First-principles data

Within r2SCAN on HSE06 geometries, Sn-site Zn (ZnSn) in rutile O2Sn (space group P42/mnm) (charge -1, spin 1/2, about Cs symmetry, nucleus: Sn with 6 O at 2.02 to 2.09 Å, 4.82 Å from the atom with the most spin, mean of 2 alike) is found to have a Voronoi spin population of the atom of 0.000 electrons. The band of the symmetric C-H stretch of CH3 bonded to Si (3 modes per cell) at the reacting site after the step SiHMe3 → SiMe3* + H* on bare Ir(111) surface (simulation cell of 1.0 nm²) was studied in r2SCAN+rVV10 (remark: the product may have lower forms), where its bond length averaged over the stretching bonds equals 1.097 Å and its Cartesian interatomic force constant along the bond equals 29.4 eV/Å². C in fcc Cu: grain-boundary diffusion, Σ9 (221)[1-10] symmetric tilt was studied in DFT-PBEsol (remark: the same calculation in r2SCAN missed its lab check), where its substitutional carbon energy relative to the most stable carbon state there equals 0.68 eV and its relative stability of the C interstitial (energy above the lowest-energy C state there) equals 0.00 eV. the Ni-doped Σ9 (221)[1-10] symmetric tilt grain boundary in bcc Mo (dopant on Mo site, 3.36 dopant atoms/nm²) was studied in LAK + Landauer transport (remark: the same calculation in r2SCAN missed its lab check on pure metals' clean boundaries; may not be converged), where its change in specific resistance relative to the clean grain boundary equals 0.073 fΩ m², its RA product equals 1.02 fΩ m², its average electron reflection coefficient equals 53.9 % and its Landauer conductance per unit area equals 0.5298 ×10¹⁵ S/m². dicobalt hexacarbonyl tert-butylacetylene adsorbed on hydroxylated monoclinic HfO2(-111), with 2.3 terminal OH, 2.3 bridging OH and 2.3 H2O per nm² (non-dissociative adsorption, θ = 0.76 nm⁻²) was studied in HSE06-D3//r2SCAN+rVV10 (remark: not checked against measurements), where its adsorption energy (negative if bound) equals -1.06 eV. One impact of a neutral 25 eV O atom on a-SiO2 surface model carrying 1.4 free OH per square nanometre (incident along the normal, aimed at a point 0.1 Å from the highest Si atom, on a line that passes 1.28 Å from O at the top and 1.96 Å from H 0.1 Å above the top, slab at 0 K, at the moment of the greatest force on the projectile) was studied in r2SCAN+rVV10 on r2SCAN geometries (remark: not checked against measurements; one trajectory, not a mean; a learned potential made the glass), where its relative potential energy (reference: substrate at rest, projectile far from the surface) equals 16.70 eV. The reaction Si-Si + HCl → Si-Cl + H-Si of one molecule with one Si-Si bond in a-SiOₓ (x = 1.5, Si44O66 model) (low-product site with a 2.42 Å Si–Si bond, target Si bound to 2 O and 2 Si, leaving Si bound to 2 O and 2 Si inclined at 102°, 111° and 117° to the bond) was studied in r2SCAN+rVV10 (remark: barely checked against measurements; the glass is a bond-switching model; other bonds change too; probably about 0.2 eV too low, to judge by coupled cluster on molecules; the highest of 3 saddles), where its E(TS) − E(free molecule) − E(empty glass) equals 1.45 eV and its energy barrier relative to the most stable pre-reaction complex at the bond equals 1.68 eV. A substitutional Tc impurity at the Zn site in ZnO (charge +2, spin 1/2, about Cs symmetry, nucleus: Zn with 4 O at 1.92 to 2.10 Å, 3.04 Å from the atom with the most spin, mean of 2 alike) was studied in hybrid DFT (HSE06) (remark: the ground state is unsure; the isotropic part lacks core polarization), where its ⁶⁷Zn HFC tensor eigenvalue of least magnitude equals 3.51 MHz, its intermediate-magnitude principal value of the ⁶⁷Zn hyperfine tensor equals 3.57 MHz and its ⁶⁷Zn principal hyperfine coupling constant (largest in magnitude) equals 4.28 MHz.